## In1 Zn2 (I4/mmm)
DFT (PBEsol) results
remark: without LO-TO splitting
top zone-centre optical mode: 142 cm⁻¹

## Au4 Hf1 Mg2 Zr1 (P4/mmm)
PET-MAD-S 1.6 (machine-learned potential) results
remark: without LO-TO splitting
top zone-centre optical mode: 241 cm⁻¹

## Co1 F6 Pt1 (R$\bar{3}$), under 3 GPa pressure
DFT (PBEsol) results
remark: without LO-TO splitting
top zone-centre optical mode: 560 cm⁻¹

## Nb2 Rh1 V1 (P4/mmm), under biaxial strain of +4.5% in the (001) plane, other dimensions fixed
SG4 results
remark: without LO-TO splitting
top zone-centre optical mode: 244 cm⁻¹